| Crystal | Symmetry | Case | experimental value | Method | Remark | Result |
|---|---|---|---|---|---|---|
| hafnium zirconate | P2_1/m | - | - | PBE | - | computed maximum gap around the Fermi energy 4.286 eV; computed electronic gap between occupied and empty levels 4.286 eV |
| As2STe2 | Cm | (010) surface, 3.9 Å film | - | PBEsol | - | E_vac − E_VBM 5.37 eV |
| LiMg7 | P-6m2 | (11-20) surface, 6.3 Å film | - | PBEsol | doubtful | electronic density of states near the Fermi level (within about 0.2 eV) 0.499 states/eV per atom |
| Ga5PAs4 | R3m | (11-20) surface, 7.9 Å film | - | PBEsol | - | electron affinity χ 4.09 eV |
| Hf2GaSi | Pmn2_1 | (100) face, 5.6 Å film | - | PBE | doubtful: it includes the strain energy of another functional's geometry | surface energy γ 1.86 J m-2 |
| CsCl-type MnHg | Pm-3m | neutral Hg-on-Mn antisite, 32-atom cell, Mn-rich | - | PBE | - | defect formation energy -0.03 eV |
| LiPt | P-6m2 | (11-20) face, 8.3 Å film | - | MACE-MPA-0 (machine-learned potential) | - | surface energy γ 1.48 J m-2 |
| CoIr2Si6 | Immm | - | - | PBEsol | - | V/N 14.3 A^3/atom |
| hafnium(IV) selenide | P6_3/mmc | isolated sheet, 2 layers | - | PBE+D3(BJ) | - | mean NN distance 2.691 Å; height difference Δz between the highest and lowest atoms 9.808 Å; average layer-to-layer distance 6.436 Å |
| niobium diphosphide | C2/m | (100) face, 15.4 Å film | - | MS2 | - | workfunction 3.65 eV |
| CuAu-I AlInAs2 | - | - | - | PBE | - | V/N 26.3 A^3/atom |
| β-trisilicon tetranitride | - | (0001) face, 7.3 Å film | Si3N4 (amorphous): electron affinity 2.1 eV | PBEsol | - | electron affinity χ 4.04 eV |
| NaScSTe | R3m | - | - | MS2 | - | me* 0.66 m_e |
| Ga2InP2As | Imm2 | - | - | PBEsol | - | unit-cell parameter a 3.978 Å; lattice constant b 12.01 Å; lattice constant c 5.664 Å; density ρ 4.801 g/cc; mean NN distance 2.403 Å; minimum nearest-neighbour distance 2.357 Å |
| α-cristobalite-like CO2 | P41212 | (101) surface, 9.9 Å film | - | HSE03 | - | computed minimum direct energy gap 6.369 eV |
| clinoenstatite-type magnesium metagermanate | - | - | MgGeO3 (phase not stated): formation enthalpy -1208.3 kJ/mol (298 K) | PBEsol | - | heat of formation -2.19 eV atom⁻¹ |